Computed values

r2SCAN+SOC predicts that Sr2Pt3Ga4Sn (space group P-4m2) has a N(E) within ~0.4 eV of EF of 0.439 states/eV per atom.

DFT-PBEsol gives La3IrPd2Sn3 (space group P-62m) a N(E) within ~0.4 eV of EF of 0.470 states/eV per atom.

DFT-r2SCAN gives Au substituting for Pd in ScPtPdNi (space group Pmmm) (1 in 8) a N(E) within ~0.4 eV of EF of 0.591 states/eV per atom, a spin polarization near the Fermi level of -50.94 %, a total spin magnetic moment of the cell of 3.776 μ_B and a largest local magnetic moment (spin contribution) of 0.489 μ_B.

DFT-PBEsol gives Pt substituting for Cu in Rh2CuAl (space group Fm-3m) (1 in 8) a N(E) within ~0.4 eV of EF of 0.916 states/eV per atom.

optB88-vdW predicts that Zn_{Pd} (11-fold site) in NbPd₅Al (space group P4/mmm) (site fraction 1/20) has a N(E) within ~0.4 eV of EF of 0.731 states/eV per atom.

DFT-PBEsol gives CuIn (space group P4/mmm) a N(E) within ~0.4 eV of EF of 0.343 states/eV per atom.

DFT-r2SCAN predicts that Cl substituting for C (next to 3 Hf and 3 Zr) in Hf3Zr2C2N3 (space group Cm) (1 in 6) has a N(E) within ~0.4 eV of EF of 0.260 states/eV per atom.

DFT (LDA) gives Pt_{Cu} (site 3 of 4) in ordered Mg₀.₇₅Zn₀.₂₅Cu₂ (space group Cm) (site fraction 1/24) a N(E) within ~0.4 eV of EF of 0.352 states/eV per atom.

LDA (VWN) gives Au_{Pd} in PtPdNi₃ (space group C2/m) (site fraction 1/6) a N(E) within ~0.4 eV of EF of 1.550 states/eV per atom, a spin polarization near the Fermi level of -50.83 %, a total spin magnetic moment of the cell of 15.69 μ_B and a largest local magnetic moment (spin contribution) of 0.774 μ_B.

DFT-PBEsol predicts that Au3Cu5Sn8 (space group P-3m1) has a N(E) within ~0.4 eV of EF of 0.339 states/eV per atom.

DFT-PBEsol predicts that a neutral S vacancy (next to 4 In) in In5GaS8 (space group I-4) (28-atom cell) has a N(E) within ~0.4 eV of EF of 0.190 states/eV per atom.

AM05 predicts that Pt_{Co} in cubic Laves phase TiCo₂ (site fraction 1/16) has a N(E) within ~0.4 eV of EF of 1.437 states/eV per atom.

BEEF-vdW gives Mn_{Ga}× in Ti₂MnRh₂CuGa₂ (space group P4̄m2) (calculated in a cell of 32 atoms) a N(E) within ~0.4 eV of EF of 0.485 states/eV per atom, a spin polarization near the Fermi level of 4.72 %, a total spin magnetic moment of the cell of 4.137 μ_B and a largest local magnetic moment (spin contribution) of 3.520 μ_B.

DFT (LDA) predicts that Rh substituting for Nb (8-fold site) in Nb5Si3 (space group P63/mcm) (1 in 20) has a N(E) within ~0.4 eV of EF of 0.734 states/eV per atom.

DFT-r2SCAN predicts that In_{Al} (11-fold site) in NpAl₄ (space group Imma) (dopant: In, 6.25%) (remark: not the ground state) has a N(E) within ~0.4 eV of EF of 0.518 states/eV per atom, a spin polarization near the Fermi level of 24.93 %, a total spin magnetic moment of the cell of 16.13 μ_B and a largest local magnetic moment (spin contribution) of 3.728 μ_B.

r2SCAN+rVV10 predicts that Sn_{Ge} (site 2 of 3) in Ge₃Sb₂SeTe₅ (space group P1) (site fraction 1/9) (remark: doubtful) has a N(E) within ~0.4 eV of EF of 0.224 states/eV per atom.

r2SCAN+rVV10 gives a neutral Sn-on-Rh antisite (10-fold site) in Rh5Sn7 (space group I4mm) (36-atom cell) a N(E) within ~0.4 eV of EF of 0.331 states/eV per atom.

DFT-HSE06 gives Ag substituting for Pd in Ti3Pd (space group Pm-3n) (1 in 8) a N(E) within ~0.4 eV of EF of 0.852 states/eV per atom.

DFT-PBEsol predicts that Zn substituting for Nb (7-fold site) in Nb5Se4 (space group I4/m) (1 in 15) has a N(E) within ~0.4 eV of EF of 0.487 states/eV per atom.

r2SCAN+rVV10 predicts that Mn_{Cu} (5-fold site) in Sr₂AgCu₃P₄ (space group C222) (site fraction 1/9) has a N(E) within ~0.4 eV of EF of 0.312 states/eV per atom.

DFT (LDA) predicts that V_{Ir}× in ScIrCoB₂ (space group I4̄m2) (calculated in a cell of 25 atoms) (remark: doubtful: the average over energy may be far from the value at the Fermi level itself, and can even change the other way) has a N(E) within ~0.4 eV of EF of 0.532 states/eV per atom.

DFT-HSE06 predicts that Zr_{Bi}× in Zr₆GaBi₂ (space group P6̄2m) (calculated in a cell of 27 atoms) has a N(E) within ~0.4 eV of EF of 0.495 states/eV per atom.

DFT (LDA) predicts that a neutral O interstitial in Y3Zn2Ga (space group P4/mmm) (24-atom cell) has a N(E) within ~0.4 eV of EF of 0.714 states/eV per atom.

rVV10 gives Bi substituting for Se (site 3 of 7) in Zr2Pt2SSe7 (space group P3m1) (1 in 21) a N(E) within ~0.4 eV of EF of 0.284 states/eV per atom.